DFT results

Al vacancy close to the SiO2/Al0.25Ga0.75N interface for the two polar orientations of Al0.25Ga0.75N, depth 5.8 Å into Al0.25Ga0.75N from interface 1 (metal-face Al0.25Ga0.75N(0001)/SiO2 interface), bonded to 4 N / hybrid DFT (HSE06) (remark: one site in one model; a metastable level; the defect moves or rebonds away from this site; not converged with the cell's size; an unsure charge correction; this method missed its lab check) / energy of the +3/+2 transition level relative to the valence-band edge of Al0.25Ga0.75N 1.34 eV / thermodynamic transition level (+3/+2), energy below the conduction band edge of Al0.25Ga0.75N 2.38 eV / (+3/+2) charge transition level above the a-SiO2 VBM 2.23 eV / (+3/+2) charge transition level below the CBM of amorphous SiO2 5.24 eV
interstitial O near the interface of Al2O3 on Al0.25Ga0.75N(0001), 0.9 Å into the amorphous Al2O3 from interface 1, the Ga face, (0001), of Al0.25Ga0.75N against Al2O3, bonded to 3 Al at charge +1, bonded to 3 Al at charge -2 / TASK (remark: one site in one model; the glass itself may hold the carrier; the defect moves or rebonds away from this site; its depth differs with its charge; the same calculation in HSE06 missed its lab check) / energy of the +1/0 transition level relative to the valence-band edge of Al0.25Ga0.75N 0.14 eV
Ga vacancy near the interface of Si3N4 on the polar faces of Al0.25Ga0.75N, depth 0.7 Å into Al0.25Ga0.75N from interface 1 (metal-face Al0.25Ga0.75N(0001)/Si3N4 interface), bonded to 4 N / HISS (remark: one site in one model; includes a wider rearrangement of the stack; not converged with the cell's size; the same calculation in HSE06 missed its lab check) / energy of the +4/+3 transition level relative to the valence-band edge of Al0.25Ga0.75N 0.54 eV / energy of the +3/+1 transition level relative to the valence-band edge of Al0.25Ga0.75N 1.36 eV